First-principles data

monoclinic Co3Se4 (C2/m, no. 12); r2SCAN meta-GGA; total solar absorptance of an opaque surface 50 %; visible light transmittance of a 10 nm film 27 %; spectral width of the hyperbolic regime 0.00 eV; mean ε2 over 800–2500 nm (interband only, no Drude term) 26